Calculated properties

r²SCAN predicts that Cu2HgSiTeS3 (Cm, No. 8) has a density of 5.66 g/cm³, an energy above competing phases of 91 meV/atom and a cohesive energy of 3.38 eV/atom.
r²SCAN predicts that Sr2MgGe2N2 (P2_1/m, No. 11) has a density of 4.39 g/cm³, an energy above competing phases of 187 meV/atom, a cohesive energy of 3.85 eV/atom and a states at Fermi level of 0.13 per eV per atom.
r²SCAN gives KAuSe2 (P4/mbm, No. 127) a density of 5.86 g/cm³, an energy above competing phases of -51 meV/atom and a cohesive energy of 3.04 eV/atom.
r²SCAN predicts that LuPtGe (Pnma, No. 62) has a density of 13.25 g/cm³, an energy above competing phases of -81 meV/atom, a cohesive energy of 5.81 eV/atom and a states at Fermi level of 0.34 per eV per atom.
Experiment gives BaI2 (Pnma) a density of 5.15 g/cm³ (C23). optB86b-vdW gives PbCl2-type BaI2 a density of 5.25 g/cm³ and an energy above competing phases of -277 meV/atom.
r²SCAN predicts that Y3SiO (Pnma) has a density of 4.96 g/cm³, an energy above competing phases of 76 meV/atom, a cohesive energy of 5.61 eV/atom and a states at Fermi level of 0.29 per eV per atom.
r2SCAN+U gives ScCrO4 (Cmm2, No. 35) a density of 4.07 g/cm³ and an energy above competing phases of 134 meV/atom.
r²SCAN gives Ba4Nb2O9 (P-3c1, No. 165) a density of 5.64 g/cm³, an energy above competing phases of 88 meV/atom and a cohesive energy of 6.15 eV/atom.
r²SCAN predicts that Ti2TaC2 (C2/c, No. 15) has a density of 8.02 g/cm³, an energy above competing phases of 71 meV/atom, a cohesive energy of 7.32 eV/atom and a states at Fermi level of 0.40 per eV per atom.
rev-vdW-DF2 gives Sr2IrAl (R3m, No. 160) a density of 5.10 g/cm³, an energy above competing phases of 21 meV/atom and a states at Fermi level of 0.65 per eV per atom.
r²SCAN gives AgCuHgSiS4 (Pc, No. 7) a density of 5.29 g/cm³, an energy above competing phases of 3 meV/atom and a cohesive energy of 3.42 eV/atom.
r²SCAN gives MgRhP (P-62m, No. 189) a density of 6.02 g/cm³, an energy above competing phases of 26 meV/atom, a cohesive energy of 4.32 eV/atom and a states at Fermi level of 0.25 per eV per atom.